compound, system, method, remark, result
aminated (001) facet of monoclinic HfO2 with bridge sites occupied by NH2 at 3.8 groups/nm² and OH at 3.8 groups/nm², "reaction MoO2Cl2 → MoO2Cl* + Cl*, 1.06 nm² cell, gas at 10 Pa", transition-state theory on r2SCAN+rVV10, this method missed its lab check on sticking probabilities; a lower path may exist; the slab has a lower form, "base-10 logarithm of the Arrhenius A factor for reaction from the adsorbed precursor state in s⁻¹ at 250 °C 13.1; lg(k/s⁻¹) for the reaction starting from the adsorbed state, 250 °C 5.7"
amorphous SiO2 with 4.1 OH per nm², "reaction O-H* + Ru(EtCp)2 → O-Ru(EtCp)* + EtCpH (Ru(EtCp)2 = bis(ethylcyclopentadienyl)ruthenium) at a full inhibitor layer of benzoic acid (bound by PhCOOH + OH* → C7H5O2* + H2O; 3.4 per nm²), 1.45 nm² cell", optB88-vdW//r2SCAN+rVV10, "not checked against measurements; from a constrained structure, not a true saddle; one patch of a glass that a learned potential made; the slab has a lower form", transition-state energy relative to the separated reactants 5.73 eV; activation energy from the adsorbed state 6.82 eV
"W (110), bare", "reaction [C4H7O]* + MoF6 → F* + [C4H7O]MoF5* at a full inhibitor layer of butanal (bound by butanal → C4H7O* + ½ H2; 4.0 per nm²), 1.48 nm² cell, gas at 10 Pa", transition-state theory on rev-vdW-DF2//r2SCAN+rVV10, "not checked against measurements; from a constrained structure, not a true saddle; the top may be a constrained point on the way into the layer; with estimated vibrations", log10(k_−1/s⁻¹) for the reverse step at 400 °C 6.0
"TiN(111), with a full layer of O in the places of the next N, and H on one O in three", "reaction O-H* + Ru(EtCp)2 → O-Ru(EtCp)* + EtCpH (Ru(EtCp)2 = bis(ethylcyclopentadienyl)ruthenium) at a full inhibitor layer of 3-hexyne (bound by hexyne + H* → C6H11*; 3.1 per nm²), 1.62 nm² cell", rev-vdW-DF2//r2SCAN+rVV10, "not checked against measurements; from a constrained structure, not a true saddle", "transition-state energy relative to the separated reactants 4.86 eV; activation energy from the adsorbed state 5.43 eV; ΔETS, inhibited minus uninhibited surface, each at its best site 3.81 eV"
"Cu (111), bare", "tris(tert-butoxy)(hydroxy)silane adsorbed, 1.48 nm² cell", optB88-vdW//r2SCAN+rVV10, not checked against measurements, energy change on adsorption of the intact molecule (negative if bound) -1.22 eV